DFT results

hybrid DFT (HSE06) predicts that BeSr4Sb2Te2 in #49 has a computed electronic band gap of 0.96 eV. r2SCAN+rVV10 gives MnCdTe2 in #115 a cell volume per atom of 32.6 Å³ per atom. DFT (r2SCAN) predicts that MoGaSr2O5N in #9 has a magnetization M of 0.00 Bohr magnetons per atom. DFT (r2SCAN) predicts that VGaNa2K2N4 in #13 has a formation energy from the elements of -0.49 eV per atom. the study of a defect (r2SCAN+rVV10, against HSE06's band edges) gives interstitial H in ZnBe4PoTe4 in R3m a defect formation enthalpy at mid-gap E_F under the growth conditions most favourable to the defect of 1.07 eV. DFT (r2SCAN) gives the (30-31) surface of CuBe3 in P63/mmc an E_vac − E_F of 4.98 eV. the study of a defect (r2SCAN, against HSE06's band edges, with one trapped carrier's self-interaction removed) predicts that Na on the Ca site (Na(Ca)) in CdCa3O4 in #139 has a defect formation enthalpy at mid-gap E_F under the growth conditions most favourable to the defect of -0.48 eV. DFT (r2SCAN) predicts that the (110) surface plane of Pd6SrNaSi in #216 has an E_vac − E_F of 3.81 eV. DFT (r2SCAN) gives Ba3V6O17(O2) in P1 an elastic shear modulus of 24 GPa and an elastic modulus (E) of 64 GPa. DFT (r2SCAN) gives Zr15O8 in P31m a crystal density of 6.73 g/cm³, a signed distance to the hull of all other phases (positive above) of 66 meV/atom, an energy of cohesion of 6.70 eV per atom and a N(E_F) of 0.33 per eV per atom. DFT (r2SCAN) predicts that CoNi4 in I4/m has a maximum on-site magnetic moment of 2.01 μB, a μ_0M of 1.05 T, an absolute DOS spin polarization at E_F of 77 % and an energy advantage of parallel spin alignment over the best alternative arrangement of 82 meV per magnetic atom. Measurements on Ni0.8Co0.2 (alloy, fcc, Fm-3m) find a saturation magnetisation of 0.91 T. hybrid DFT (HSE06) gives La3TlLi6Te8 in #164 a computed electronic band gap of 1.23 eV.